Computed values

Formula	Symmetry	Case	Theory	Remark	Energy per atom relative to the bulk crystal at 0 K [eV per atom]	Energy relative to bulk, normalised to the nominal surface area (T = 0 K) [J m⁻²]
Os	P63/mmc	free-standing 1.53 nm diameter [2-1-10] nanowire, 36 atoms per repeat	PBEsol on rescaled r²SCAN geometries	not checked against measurements	0.903	3.97